formula, symmetry, system, method, remark, result
FrNaH2, "P4/nmm, No. 129", "(100) surface plane, 4.5 Å thin film", HISS, -, ionization energy 4.69 eV
MgCu6O8, Fm-3m, "neutral Mg-on-Cu antisite, 30-atom cell", r2SCAN meta-GGA, -, density of states within about 0.4 eV of the Fermi level 0.394 states/eV per atom
Sr3ZnN, "Pm-3m, No. 221", -, HSE06 hybrid DFT, -, density of states within about 0.4 eV of the Fermi level 0.568 states/eV per atom
cadmium germanium nitride (CdGeN2), -, "(010)-oriented film, thickness t ≈ 14 Å (ordered-cell indices), Hg substitution at the outermost Cd sites", HISS, -, electron affinity 4.16 eV
BaRhTeO6, "P312, No. 149", "(11-20) surface plane, 5.2 Å thin film", HSE06 hybrid DFT, -, ionization energy 6.66 eV
TiMoTaC3, "C2/m, No. 12", "(010) surface plane, 4.6 Å thin film", MACE-MPA-0 (machine-learned potential), -, surface energy 3.14 J/m²
Zr5Pb3Se, "P63/mcm, No. 193", -, HSE06 hybrid DFT, -, density of states within about 0.4 eV of the Fermi level 0.369 states/eV per atom
NbV2, "P63/mmc, No. 194", -, HSE06 hybrid DFT, doubtful: it includes the strain energy of another functional's geometry, formation energy -0.10 eV per atom
Mg2FeGa3, "P63/mmc, No. 194", -, HSE03, -, calculated band gap 0.00 eV
B2 PdIn, -, -, HISS, -, density of states within about 0.4 eV of the Fermi level 0.258 states/eV per atom
Ta3W2Fe, "P4/mmm, No. 123", -, vdW-DF-cx, -, density of states within about 0.4 eV of the Fermi level 0.683 states/eV per atom; spin polarisation near the Fermi level 16.19 %; largest spin moment on one atom 0.904 μB
Ca3Zn2Ga, P-3m1, -, MACE-MPA-0 (machine-learned potential), -, formation energy -0.33 eV per atom
PdZrWSe6, -, 2D sheet, r2SCAN+SOC, doubtful, work function 5.63 eV
Ag2HgGeTeSSe2, "P1, No. 1", -, DFT (PBEsol), -, mean distance from Te to its 4 nearest neighbours 2.715 Å
HfSn4S9Se, -, "neutral missing S atom (site 9 of 9) in a sheet, cell size N_atoms = 30", DFT (PBEsol), -, ionization energy 5.53 eV
B5PAs2Sb2, "Imm2, No. 44", -, r2SCAN meta-GGA, -, lattice constant a 3.474 Å; lattice constant b 3.476 Å; lattice constant c 24.73 Å
Ca2AuAsO6, "C2/m, No. 12", -, MACE-MPA-0 (machine-learned potential), -, highest zone-centre vibration of the computed cell 664.3 cm⁻¹
Zr2TiMo3N6, "P312, No. 149", "neutral missing Zr atom (site 1 of 2), cell size N_atoms = 36", HISS, -, density of states within about 0.4 eV of the Fermi level 0.275 states/eV per atom
WVS4, "Pmma, No. 51", "2D sheet, 1 ML", optB88-vdW, -, work function 6.12 eV
LuBiO3, Cc, "Ge substituting for Bi (3-fold site), 1 in 8", DFT (PBEsol), -, mean distance from the doped site to its 3 nearest neighbours 1.778 Å; change in volume per atom -3.055 %
Ag4Cu5, "P-1, No. 2", -, r2SCAN meta-GGA, -, lattice constant a 4.618 Å; lattice constant b 4.726 Å; lattice constant c 6.146 Å; density 9.766 g/cm³; mean distance to the nearest neighbour 2.570 Å; shortest distance between two atoms 2.470 Å
Cd2In2O5, "R3m, No. 160", "(11-20) surface plane, 5.3 Å thin film", vdW-DF2, -, electron affinity 5.39 eV
Pt2B, "Fddd, No. 70", "(010) surface plane, 6.4 Å thin film", HSE06 hybrid DFT, doubtful, density of states within about 0.2 eV of the Fermi level 0.258 states/eV per atom
CuAuO2, "P63/mmc, No. 194", "(10-10) surface plane, 5.2 Å thin film", HISS, doubtful: this k-mesh is coarse for a metal, work function 6.58 eV